First-principles data

| Formula | Space group | Functional | Remark | net magnetic moment μ [Bohr magnetons per atom] |
|---|---|---|---|---|
| NdRe2Ge2 | Imma | r2SCAN | 4f moments left out | 0.00 |
| Ag₂MgO₄ | I4₁/amd | r²SCAN+U | - | 0.00 |
| La₃Mn₄Sn₄ | Immm | r2SCAN | - | 0.00 |
| Bi₂Ge₃O₉ | P6₃/m | HSEsol | - | 0.00 |
| La₄O₁₂Ti₃ | R3̄ | HSEsol | - | 0.00 |
| Ag₂CdSe₄Si | Pmn2₁ | HSE06+D3 | - | 0.00 |
| LaSc₃Te₆ | P2₁/m | r²SCAN+rVV10 | - | 0.00 |
| Mo₃Nb₄Ti | R3̄m | PBEsol | - | 0.00 |